Simulation summary

r2SCAN+rVV10 run on amorphous SiO2 with 4.1 OH per nm², band of the Si-O stretch of OH bonded to Si (mixed with the Si-O stretch of O bonded to Hf and Si; the higher in wavenumber of 2 such; one mode per cell) at the reacting site after the step O-H* + O-HfBr3* → (O)2HfBr2* + HBr (earlier: HfBr4 binds at O-H and loses Br as HBr), 1.5 nm² cell (remark: not checked against measurements; one small patch, and a learned potential made the glass; the product may have lower forms) finished: surface-normal component of the infrared intensity per cell = 42 km/mol